DFT results

DFT-PBEsol predicts that AlAsGaN [P3m1] (remark: doubtful: it includes the strain energy of another functional's geometry) has a ΔH_f of -0.25 eV per atom.

optB88-vdW gives In₃SSe₂ [Cm] (remark: doubtful: it includes the strain energy of another functional's geometry) a ΔH_f of -0.56 eV per atom.

DFT-PBEsol gives ordered Sn₀.₅Ge₀.₅ [R-3m] a ΔH_f of 0.02 eV per atom.

DFT-PBE gives AlLa₂O₆Sc [R-3] a ΔH_f of -3.35 eV per atom.

PET-MAD-S 1.6 (machine-learned potential) gives GeSb₄SnTe₈ [Cm] (remark: doubtful: it includes the strain energy of another functional's geometry) a ΔH_f of -0.13 eV per atom.

PET-OMAD-S (machine-learned potential) gives a sheet of S₄Se₃Sn₄Te a ΔH_f of -0.32 eV per atom.

DFT-r2SCAN predicts that a sheet of 1T-NbSe₂ (1 layer) (remark: doubtful: it includes the strain energy of another functional's geometry) has a ΔH_f of -0.93 eV per atom.

DFT-r2SCAN gives β-MoSi₂ [P6₂22] (remark: doubtful: it includes the strain energy of another functional's geometry) a ΔH_f of -0.43 eV per atom. When MoSi2 (I4/mmm) is measured, the formation enthalpy is -134 kJ/mol, or -0.463 eV/atom (298 K).

r²SCAN+rVV10 predicts that SSb₄SeTe₄ [Pm] has a ΔH_f of -0.16 eV per atom.

DFT-PBE predicts that AlGaIn₂Sb₄ [P-4m2] (remark: doubtful: it includes the strain energy of another functional's geometry) has a ΔH_f of -0.12 eV per atom.

DFT-PBE predicts that PdPtSi₂ [Pmn2₁] (remark: doubtful: it includes the strain energy of another functional's geometry) has a ΔH_f of -0.55 eV per atom.

rev-vdW-DF2 gives a sheet of WMo3O12 [Amm2] (1 layer) a ΔH_f of -2.07 eV per atom.